First-principles data

Formula; Space group; System; Theory; q_Bader(I) [e]; Volume of the I atom's Bader basin [Å^3]
AlRu; Pm-3m; iodine trapped by the aluminum vacancy, I with 8 Ru and 6 Al neighbors; DFT-r2SCAN; 0.08; 16.2